{"compound": "tetragonal Pt-Ni-Au compound Pt8NiAu", "space_group": "No. 83", "method": "MS-B86bl", "remark": "doubtful: it includes the strain energy of another functional's geometry", "formation energy referenced to the I4/m phases of Pt4Au and Pt4Ni [meV atom⁻¹]": -7.876}